First-principles data

* CaCuO2 (space group Cmcm, #63), Se dopant on an O site (3-fold site), substituted fraction x = 1/16: MS-B86bl electronic density of states near the Fermi level (within about 0.4 eV) 0.194 states/eV per atom
* CoPd2PtSe6 (space group R-3): OFR2 electronic density of states near the Fermi level (within about 0.4 eV) 0.553 states/eV per atom, mixing energy relative to CoPd3Se6 and CoPt3Se6 in the R-3 structure 25.58 meV/atom
* TaCu2Co3Al3 (space group Amm2, #38): LDA electronic density of states near the Fermi level (within about 0.4 eV) 0.653 states/eV per atom
* Li2HgHF6 (space group C2/m, #12), neutral vacancy on the F sublattice (next to 1 Hg and 2 Li), 30-atom simulation cell: LDA electronic density of states near the Fermi level (within about 0.4 eV) 0.191 states/eV per atom
* Pb2Sn3HgTe6 (space group P-1, #2): r2SCAN+rVV10 electronic density of states near the Fermi level (within about 0.4 eV) 0.294 states/eV per atom
* Ni6InSb (space group P-6m2, #187), neutral vacancy on the Ni sublattice (site 2 of 2), 24-atom simulation cell: PBEsol electronic density of states near the Fermi level (within about 0.4 eV) 0.922 states/eV per atom
* Zr6Ni2Li3CuAl6 (space group P-6, #174): r2SCAN electronic density of states near the Fermi level (within about 0.4 eV) 0.526 states/eV per atom, mixing energy relative to Zr3NiCu2Al3 and Zr3NiLi2Al3 in the P-62m structure 1.474 meV/atom
* NbVAl2 (space group P4/mmm, #123), Cr dopant on a vanadium site, Cr doping level: 25%: r2SCAN electronic density of states near the Fermi level (within about 0.4 eV) 0.574 states/eV per atom, spin polarization P close to the Fermi level 5.17 %, total spin moment ms of the cell 5.582 Bohr magnetons, highest spin moment of any atom 3.314 Bohr magnetons